Computed values

r²SCAN+rVV10 predicts that TiN(001) on MgSiN2(010) (β-NaFeO2 structure) has a spacing of 2.20 Å.

r²SCAN+rVV10 gives the Zr2Ni(110) [I4/mcm]/K2Pt(111) [Fm-3m] interface (remark: this method failed a lab check: work of separation) a work of separation of 2.03 J/m².